DFT results

hexagonal La₂O₃, (10-11) face, 8.9 Å thick; hybrid DFT (HSE06); theoretical Eg^dir 2.147 eV; vs experiment: La2O3 (C-form, Ia-3): optical gap = 5.6 eV (film, onset of strong absorption, UV absorption edge)
Sb₄STe₅ in Cm, No. 8, nanosheet, thickness of 3 layers; DFT (LDA) (remark: doubtful: the gap is so narrow that the bands may be crossed or inverted); theoretical Eg^dir 0.121 eV
KSrRhH₆ in F-43m, No. 216, (110) face, 5.4 Å thick; HISS; theoretical Eg^dir 5.133 eV
Cd₂Hg₃STe₄ in Cm, No. 8, (010) face, 9.0 Å thick; DFT-PBEsol; theoretical Eg^dir 0.957 eV
Pb₄CdS₅ in Immm, No. 71; hybrid DFT (HSE06); theoretical Eg^dir 1.249 eV
KAuTe₂ in P4/mbm, No. 127, (100) face, 4.0 Å thick; hybrid DFT (HSE06); theoretical Eg^dir 1.800 eV
hexagonal K3Bi in P63/mmc; HISS+SOC; theoretical Eg^dir 0.171 eV
CaH₂F₄ in Fddd, No. 70, (010) face, 10.1 Å thick; hybrid DFT (HSE06); theoretical Eg^dir 9.215 eV
CdSn₂S₃ in Imm2, No. 44, nanosheet, thickness of 2 layers; hybrid DFT (HSE06); theoretical Eg^dir 1.328 eV
Tl2ZnF4 in I4/mmm, (100) surface, 4.1 Å film; DFT (r2SCAN); theoretical Eg^dir 4.912 eV
Rb₂TeO₂F₄ in C2/m, No. 12, (110) face, 5.2 Å thick; hybrid DFT (HSE06); theoretical Eg^dir 5.286 eV
Ga₃Al₂P₅ in C2, No. 5, (100) face, 17.2 Å thick; hybrid DFT (HSE06); theoretical Eg^dir 1.987 eV